Calculations on the reaction Ru(EtCp)2 → Ru(EtCp)* + EtCp* (Ru(EtCp)2 = bis(ethylcyclopentadienyl)ruthenium) on aminated monoclinic HfO2(001), with 3.8 bridging NH2 and 3.8 bridging OH per nm² (1.06 nm² cell) with rev-vdW-DF2//r2SCAN+rVV10 (remark: not checked against measurements; the slab has a lower form) yield a reaction energy to the adsorbed products relative to the separated reactants (annealed surface) of 2.16 eV.